Simulation summary

Q: What does TASK on r2SCAN+rVV10 geometries give for hexagonal 2H-MoS$_2$ (P63/mmc) with Mo sites 2% occupied by Ta (3.7×10²⁰ dopants/cm³) (layered bulk, neutral dopants in a periodic supercell, undoped r2SCAN+rVV10 lattice parameters, without SOC) (remark: not checked against measurements)?
A: The VBM shift upon doping, with host-core alignment is 0.047 eV, the spectral weight retained by the valence band edge is 97 %, the proportion of the VBM wavefunction residing on Ta is 1.6 %, the dopant-induced CB edge shift (host-core reference) is 0.015 eV, the fraction of spectral weight preserved at the conduction band edge is 98 % and the Ta contribution to the conduction band minimum is 0.2 %.

Q: What does r2SCAN on r2SCAN+rVV10 geometries give for a surface Hf atom (bonded to 4 O and 4 F; 2.4 Å below the adsorbate-free surface's top heavy atom; one of 3 alike) beside intact adsorbed SiMe3(NMe2) on fluorinated monoclinic HfO2(-111), with 18.3 F per nm² (coverage 0.76 per nm²) (remark: the surface is metastable, as it has a lower form; a bond of the surface opens)?
A: The initial-state Bader charge of Hf (no core hole) is 2.73 e, the q$_{Bader}$(Hf) with the core hole (hole charge included) is 2.91 e and the max–min spread in initial-state Hf 4f7/2 chemical shifts among like atoms is 0.26 eV.

Task: estimate the HSE06 result for an N vacancy with added O near the interface of SiO2 on Si3N4 (depth in a-SiO$_2$ = 1.1 Å, relative to interface 1) (remark: one site in one model).
Answer: total spin moment in charge state +1 0.00 Bohr magnetons, nearest-neighbour distance of the O atom (O–Si), q = +1 1.716 angstrom and atomic charge of O in the intrinsic atomic orbital basis, charge state +1 -0.85 e

Task: estimate the r2SCAN + T-matrix and Boltzmann transport result for zirconium substituting for gallium in corundum-type gallium oxide (q = +1, defect density 1×10²⁰ cm⁻³, without phonon-carrier scattering, orientational average) (remark: this method missed its lab check on dopants that give free carriers; the defect's scattering is probably a little low).
Answer: κ$_L$ (300 K, boundary MFP 20 nm) 5.61 W m⁻¹ K⁻¹, κ$_L$ (300 K, boundary MFP 100 nm) 8.57 W m⁻¹ K⁻¹ and κ$_L$ (300 K, boundary MFP 1000 nm) 12.6 W m⁻¹ K⁻¹

Task: estimate the DD-RSH-CAM result for interstitial Cl in monoclinic As2Se3 (P21/c) (remark: a lower state may be missing; this method missed its lab check).
Answer: maximum stable charge state, q$_{max}$ 1 e and lowest stable defect charge state -1 e

Task: estimate the B2GP-PLYP-D3(BJ)//ωB97X-D3(BJ) result for gaseous ZnMeI (name: iodo(methyl)zinc) (remark: not checked against measurements).
Answer: adiabatic ionization potential 9.26 eV and AEA 0.34 eV

Q: What does HSE06 on r2SCAN geometries give for an O atom (bonded to 2 Ga and 1 Zn; 3.50 Å from the defect) at an O vacancy (charge +2; the missing O was bonded to 3 Ga; nearest metals Ga at 2.3 Å, Ga at 2.3 Å, Ga at 2.6 Å, Ga at 2.8 Å and Ga at 3.5 Å) in amorphous ternary oxide containing gallium and zinc in a mole ratio of 5 to 1 (remark: such values missed their lab check; a learned potential made the glass)?
A: The ¹⁷O quadrupolar coupling constant C_Q is 6.00 MHz.

Q: What does r2SCAN + Landauer transport give for the asymmetric 41.0° grain boundary (1 -11 7)/(3 -3 1) (Σ57) in bcc Mo (remark: this method missed its lab check; a form of nearly equal energy has another resistance)?
A: The specific resistance is 0.997 fΩ m², the mean probability of electron backscattering into the (1 $\bar{1}$1 7) grain for incidence from that grain is 54.5 %, the mean probability of electron backscattering into the (3 $\bar{3}$ 1) grain for incidence from that grain is 54.0 % and the ballistic Landauer conductance per unit area is 0.5439 ×10¹⁵ S/m².